Compound, Space group, System, Theory, Remark, Result
gaseous SbMe2(OSiMe3), -, name: dimethyl(trimethylsiloxo)antimony, PBE0-D3(BJ)//ωB97X-D3(BJ), not checked against measurements, vertical IP 8.31 eV; adiabatic ionization energy (AIE) 7.87 eV
short-circuited MoN(0001)/GaN(0001)/MoN(0001) capacitor with a wurtzite film and Mo-terminated electrodes, -, "8 cation planes thick, NiAs-type MoN strained to fit the film, single domain", self-consistent HSE06 on r²SCAN+rVV10 geometries, "not checked against measurements; an interface reacted; a band edge is near the Fermi level in r2SCAN+rVV10, so carriers may spill into the film; a hybrid is unreliable in the metal", internal electric field along the film normal (positive along the polarization) 3.9 MV/cm
amorphous SiC:H with a hydrogen content of 42 at.% (simulation cell Si₄₀C₄₄H₆₀), -, "reaction Si-CH3 + H2S → Si-SH + CH4 of one molecule with one Si-CH3 bond, at one 1.86 Å bond picked as typical, with the attacked Si bonded to 4 C, and the leaving C to 3 H and 1 Si at angles of 107°, 113° and 114° to the bond", r²SCAN+rVV10, not checked against measurements; the glass is a bond-switching model, reactant complex energy with respect to the isolated molecule and the empty glass 0.02 eV
ZrN, Fm-3m, "randomly placed S atoms on N sites, 2.9 per 100 lattice sites, or 6% of the N sites", PBEsol, -, shortest S–S distance 3.06 Å; minimum interatomic distance r_min for S-N pairs 3.13 Å; minimum interatomic distance r_min for S-Zr pairs 2.39 Å; shortest N–N distance 3.10 Å; minimum interatomic distance r_min for N-Zr pairs 2.14 Å; shortest Zr–Zr distance 2.96 Å
cubic AlAs, -, "Al_As defect, net spin 0 μB at charge +4 and 1 μB at charge +3", r2SCAN, one charge is never the lowest (negative U); one charge would lose its carrier to a band; such values missed their lab check, "spectral width of the emission at T = 0 K (e⁻ capture, initial q = +4) 0.20 eV"
Ga on As's site near the interface of Al2O3 on cation-terminated In0.5Ga0.5As(001), -, "5.0 Å into the In0.5Ga0.5As from interface 1, the upper cation-terminated (001) face of In0.5Ga0.5As against Al2O3, at a site bonded to 2 Ga + 2 In", HSE06, one site in one model, "net spin moment, q = 0 0.00 μB; d(Ga–Ga), shortest bond of the Ga atom, q = 0 2.425 Å; intrinsic atomic orbital charge, Ga atom, q = 0 -0.15 e"
gaseous VO2(OH), -, name: hydroxodioxovanadium, binary-encounter-Bethe (BEB) theory on G0W0 levels//ωB97X-D3(BJ), not checked against measurements, total electron-impact ionization cross section at 100 eV 8.59 Å²; total electron-impact ionization cross section at 200 eV 7.51 Å²; total electron-impact ionization cross section at 500 eV 4.78 Å²; total electron-impact ionization cross section at 1000 eV 3.00 Å²
O vacancy with added H near the interface of monoclinic HfO₂(001) on amorphous SiO₂, -, 2.0 Å into the amorphous SiO2 from interface 1, r2SCAN, one site in one model; the passivant doesn't stay bonded at the defect; includes a wider rearrangement of the stack; the same calculation in HSE06 missed its lab check, "E_t − E_V (+3/+1, m-HfO₂) 1.96 eV"
clean Cu(111) surface, -, "one impact of a neutral 25 eV Xe atom, incident along the normal, on a line that passes 0.71 Å from Cu at the top and 1.90 Å from Cu at the top, slab at 0 K, depths below the host's highest atom, negative above it", r²SCAN molecular dynamics, "one trajectory, not a mean", total kinetic energy of the slab atoms after 520.6 fs 3.28 eV
4H-SiC, P63mc, "Cu on Si's site, 4H polytype, hexagonal (h) Si site, charge -2, 1 unpaired electron", r²SCAN + T-matrix, "not checked against measurements; the defect's scattering is probably a little low; a charged defect's resonance can depend on the cell's size; leaves out scattering by the defect's spin or reorientation; rough, as its electronic state depends on the k-points; sensitive to a small gap between the defect's levels", "lowest resonant phonon-scattering frequency, sharp or broad, from the scattering phase shifts 4.5 THz"
amorphous indium gallium zinc oxide with an atomic ratio of In:Ga:Zn = 1:4:1, -, "Ga atom (with a share of the trapped electrons; neighbours O at 1.79, 1.99 and 2.15 Å; nearest metal In at 2.63 Å; 1.9 Å from the defect) at an O vacancy holding one H (charge -1; as H on metal; the missing O was bonded to 1 In and 2 Ga; nearest metals In at 1.7 Å, Ga at 1.9 Å, Ga at 1.9 Å, Ga at 3.2 Å and Ga at 3.6 Å)", r2SCAN, "not checked against measurements; a learned potential made the glass; metals trap two of the electrons, and in HSE06 such forms are almost never as stable as charge +1; without the cell's charged background, about 0.2 eV higher per unit of positive charge; with the core hole its sign may differ", initial-state Ga 1s core-level binding energy shift relative to the Ga average in the defect-free film 0.07 eV; initial-state gallium 1s core-electron binding energy minus that of the same atom without the defect 0.09 eV
W, "Pm3̄n, cubic", silver interstitial migration, PBEsol on r²SCAN geometries, not checked against measurements; activation energies built on it missed their lab check, E_m (3D) 0.42 eV
"wz-CdS (P6_3mc) with I substituting on 6.25% of the S sites, 1.2×10²¹ cm⁻³", -, "periodic array of neutral dopants, at the undoped r2SCAN+rVV10 lattice, no spin-orbit coupling", r2SCAN, the same calculation in HSE06 missed its lab check, "cc component of the optical mass tensor for undoped host bands rigidly filled to the same electron density 0.487 mₑ; m*_opt ⊥ c (undoped host, rigid bands, same n) 0.519 mₑ"
the third transition state in the aqueous cleavage of the Si-Si bond of SiH(OSiH3)2-SiH3 (a cluster model of silicon's native oxide) by NH2O⁻, -, "3 further explicit waters, etchant at 1 mol/L, associative path; at this point: H transfer", B3LYP-D4/C-PCM, -, interatomic distance r(Si-Si) for the bond to the departing group 4.147 Å; magnitude of the unstable-mode frequency 1347 1/cm
zinc-blende Si₀.₅Ge₀.₅, -, "V_Si-Ga_Si complex, an ordered alloy, charge 0, spin 1/2, about C1 symmetry, nucleus: Ge with 3 Si at 2.42 to 2.51 Å, 3.71 Å from the atom with the most spin", PBEsol on HSE06 geometries, -, Voronoi atomic spin population ρ 0.034 electrons
"AlN(0001), with OH on three in four of the top Al atoms and H2O on the rest, after adsorbing 6.0 HCl per nm²", -, 1.00 nm² cell, r²SCAN+rVV10, "a rebuilt layer, which a real surface needn't reach; the polar slab has an unscreened field; the starting surface has a lower form", number of severed backbonds in the slab cell 9
second transition state in the aqueous cleavage of the Si-O bond of SiH2(GeH3)-OH (a cluster model of SiGe) by OH⁻, -, "3 further explicit waters, etchant at 1 mol/L, associative path; at this point: Si-O breaks and H transfer", B3LYP-D4/C-PCM, -, length of the Si–O bond to the leaving group 2.671 Å; magnitude of the unstable-mode frequency 56 1/cm
single free-standing layer of hexagonal BN, -, "one impact of a neutral 5 eV H atom, incident along the normal, on a line that passes 0.71 Å from B at the top and 0.73 Å from N at the top, slab at 0 K, at the moment of the greatest force on the projectile", r²SCAN+rVV10 on r²SCAN geometries, "not checked against measurements; one trajectory, not a mean", potential energy V (zero for the slab at rest with the projectile far away) 4.51 eV
an O vacancy near the interface of amorphous La2O3 on amorphous SiO2, -, "3.3 Å into the amorphous SiO2 from interface 1, at a site bonded to 2 Si, Fermi level at the VBM of amorphous La2O3, against O2 molecules", HSE06, one site in one model; not checked against measurements, defect formation energy E_f for q = +2 4.60 eV; defect formation energy E_f for q = +1 5.73 eV; defect formation energy E_f for q = 0 6.00 eV; defect formation energy E_f for q = -1 10.25 eV
reaction N2H4* → 2 NH2* on Ir(211) precovered with 1.6 (MeCp) per nm², -, 1.82 nm² cell, harmonic transition-state theory on r²SCAN+rVV10//rev-vdW-DF2, the same calculation in rev-vdW-DF2 missed its lab check on clean surfaces' barriers, "log10(k_1/s⁻¹), forward step, T = 200 °C 11.2; log10(k_1/s⁻¹), forward step, T = 300 °C 11.6; log10(k_1/s⁻¹), forward step, T = 400 °C 11.9; log10 of the reverse rate coefficient in s⁻¹ per surface site at 300 °C, for unit coverages of the reacting species -12.1"
"Al(C₂H₅)₃* → Al(C₂H₅)₂* + C₂H₅* on the (111) face of Al₃Sc, Al/Sc-terminated, with 2.5 Cp nm⁻² preadsorbed", -, 2.03 nm² cell, RPBE//rev-vdW-DF2, the clean surface's cell may differ in width, "E_TS(covered) − E_TS(clean), both relative to the gas phase 1.09 eV"
amorphous indium gallium zinc oxide with an atomic ratio of In:Ga:Zn = 10:1:1, -, "O atom (bonded to 2 In and 1 Zn; to 2 In, 1 Ga and 1 Zn without the defect; 2.52 Å from the defect) at interstitial H (charge +1; as a hydroxyl; nearest metals In at 2.8 Å, Zn at 2.8 Å, In at 2.9 Å, Ga at 3.4 Å and In at 3.7 Å)", r2SCAN, such values missed their lab check; a learned potential made the glass; includes a lasting rearrangement of the glass, ¹⁷O QCC (C_Q) 3.79 MHz; asymmetry parameter η of the electric field gradient tensor 0.13
gaseous WCl5(OtBu), -, name: (tert-butoxo)pentachlorotungsten, B2GP-PLYP-D3(BJ)//ωB97X-D3(BJ), not checked against measurements, vertical IP 10.30 eV; electron affinity at the fixed neutral geometry 3.18 eV; EA_ad 3.45 eV; vertical detachment energy of the anion 3.55 eV
amorphous In-Ga-Zn oxide (In:Ga:Zn = 2:1:3), -, "O atom (bonded to 4 Zn; 3.05 Å from the defect) at an O vacancy (charge +2; the missing O was bonded to 1 In, 1 Ga and 2 Zn; nearest metals Zn at 2.2 Å, Ga at 2.3 Å, Zn at 2.4 Å, In at 2.6 Å and Zn at 3.4 Å)", r2SCAN, "not checked against measurements; a learned potential made the glass; without the cell's charged background, about 0.2 eV higher per unit of positive charge; with the core hole its sign may differ", initial-state O 1s core-level binding energy shift relative to the O average in the defect-free film 0.02 eV; initial-state oxygen 1s core-electron binding energy minus that of the same atom without the defect 0.07 eV
As on Sn's site in free-standing monolayer 1T-SnSe2, -, -, dielectric-dependent range-separated hybrid r²SCAN, such values missed their lab check, (+/0) level relative to the valence band maximum 0.70 eV; (+/0) level's depth below the conduction band minimum 1.67 eV; defect level ε(+1/0) with respect to the vacuum level -6.35 eV; (0/−) level relative to the valence band maximum 1.32 eV; (0/−) level's depth below the conduction band minimum 1.04 eV; defect level ε(0/-1) with respect to the vacuum level -5.73 eV
CuAl₂ intermetallic, "I4/mcm, tetragonal", "phosphorus atoms randomly occupying aluminum lattice sites, 11.9 per 100 lattice sites, or 18% of the Al sites", PBEsol, many defects may have changed form on relaxing; not fully relaxed, D_calc 4.58 g/cc; volume dilatation referred to a perfect lattice of as many sites (uncertain by no less than 0.5 percentage points) -0.7 %
AuAl₂ intermetallic, "Fm3̄m, cubic", "vacancy-mediated migration of manganese, on Al's site, paired with a vacancy of Al", PBEsol on r²SCAN geometries, not checked against measurements; activation energies built on it missed their lab check, "E_m (3D) 0.96 eV; maximum saddle-point energy of the dopant-moving jumps, with the lowest dopant–vacancy pair as zero 0.96 eV"
bare rutile TiO2(110), -, "surface Ti atom (bonded to 5 O, and to Cl of the adsorbate; 0.9 Å below the adsorbate-free surface's top heavy atom) beside reacted MoO2Cl2 (split into ClMoO2 (on O and Ti) and Cl (on Ti)), coverage 0.87 per nm²", PBEsol ΔSCF on r²SCAN+rVV10 geometries, "its lab check passed, but had no case like this; other products may be lower; less sure, as electrons probably drifted into a level that the hole pulls down; less sure for a transition metal in a compound", Ti 2p3/2 BE shift from the substrate signal 0.16 eV
amorphous In-Ga-Zn oxide (In:Ga:Zn = 2:1:1), -, "Zn atom (bonded to 3 O and 1 H; to 4 O without the defect; 1.64 Å from the defect) at an O vacancy holding one H (charge -1; as H on metal; the missing O was bonded to 1 Ga and 2 Zn; nearest metals Zn at 1.6 Å, Ga at 1.6 Å, Zn at 2.6 Å, Zn at 2.7 Å and Zn at 3.4 Å)", LAK on r²SCAN geometries, "such values missed their lab check; a learned potential made the glass; it may ionize in a larger cell; metals trap two of the electrons, and in HSE06 such forms are almost never as stable as charge +1", nuclear quadrupole coupling constant C_Q of ⁶⁷Zn 15.0 MHz
beryllium telluride (BeTe), "F4̄3m, cubic", "in shear on (111) along [11-2], other stresses relaxed", RPBE, -, τ_true(γ = 1.4%) 0.46 GPa; τ_true(γ = 3.5%) 1.12 GPa; τ_true(γ = 7%) 2.12 GPa; τ_true(γ = 10.5%) 2.99 GPa; τ_true(γ = 14%) 3.74 GPa; τ_true(γ = 17.5%) 4.37 GPa
tungsten carbide (W₂C), "P3̄1m, trigonal", "vacancy-mediated migration of vanadium, on W's site, paired with a vacancy of W", RPBE on r²SCAN geometries, not checked against measurements, "E_b(solute–vacancy), with E_b > 0 for attraction -0.02 eV"
near-interface oxygen vacancy in a-Al₂O₃/a-InGa₃Zn₂O₈, -, "2.3 Å into the amorphous InGa3Zn2O8 from interface 2, total charge 0, reaction: the O vacancy + H2 → 2 H on its cations", HSE06, "one path at one site in one model; only one step of a longer route, starting from an intermediate; not checked against measurements", "E_TS − E_IS 0.53 eV; back-reaction barrier, E_b,rev 1.45 eV; energy difference between final and initial states, E_f − E_i -0.92 eV"